According to PW91, Ga₄As₃Bi (space group #25) (pressure: 8 GPa) has a DOS near E_F (about ±0.2 eV) of 0.007 states/eV per atom.
At the r2SCAN+rVV10 level, shandite-type Rh₃Pb₂Se₂ shows a DOS near E_F (about ±0.2 eV) of 0.432 states/eV per atom.
At the DFT (LDA) level, fcc Pd shows a DOS near E_F (about ±0.2 eV) of 2.114 states/eV per atom and a ⟨v_F⟩ of 2.999 10⁵ m/s.
At the DFT (PBE) level, Fe4Co3Pt (space group P4/mmm) (+2% biaxial strain in the (100) plane, other dimensions held) shows a DOS near E_F (about ±0.2 eV) of 0.995 states/eV per atom, a spin polarisation near the Fermi level of -68.89 %, a maximum local spin moment of 2.866 Bohr magnetons, a strain energy per atom of 11.31 meV per atom and an avg. in-plane stress (+ = tension) of 7.255 GPa.
At the DFT (r2SCAN) level, GaAlNSb (space group #156) shows a DOS near E_F (about ±0.2 eV) of 0.313 states/eV per atom.
At the WC level, Mo₄FeNiB₄ (space group #12) shows a DOS near E_F (about ±0.2 eV) of 0.459 states/eV per atom.
According to RPBE, RuAgCu (space group #156) has a DOS near E_F (about ±0.2 eV) of 0.923 states/eV per atom.
At the DFT (PBE) level, fcc Fe (space group Fm-3m) (remark: not the ground state) shows a DOS near E_F (about ±0.2 eV) of 1.470 states/eV per atom, a ⟨v_F⟩ of 3.748 10⁵ m/s, a spin polarisation near the Fermi level of 14.36 %, a VRH shear modulus G of 142.3 GPa, a Young's modulus (Voigt–Reuss–Hill average) of 349.7 GPa and a C11 of 340.0 GPa. Measurements on Fe (Fm-3m) find a Young's modulus of 120 GPa (austenite (fcc), 1185 K, dynamic technique) and a C11 of 154 GPa (fcc, 1428 K). Measurements on Fe (Im-3m) find a shear modulus of 81.6 GPa (293 K).